DFT results

According to MACE-MPA-0 (machine-learned potential), Cr2MgNiO8 [C2/m, #12] has a volume of 12.5 Å³/atom.

According to PBEsol, Al2Ga4N3P2Sb [Pm, #6] has a volume of 16.4 Å³/atom.

According to PBE, AsGa2N [R3m, #160] has a volume of 17.4 Å³/atom.

According to GFN1-xTB (tight binding), ordered Al0.5In0.5P [P-4m2, #115] has a volume of 23.8 Å³/atom.

According to LAK, PdPt3 [Pm-3m] has a volume of 16.0 Å³/atom.

According to MACE-MPA-0+D3(BJ) (machine-learned potential), Al2GaInO6 [Cm, #8] has a volume of 10.9 Å³/atom.

According to PET-OMAD-S (machine-learned potential), Al4Ba [I4/mmm, #139] has a volume of 22.9 Å³/atom.

At the EAM (force field) level, Fe3Mo [P63/mmc, #194] shows a volume of 12.6 Å³/atom.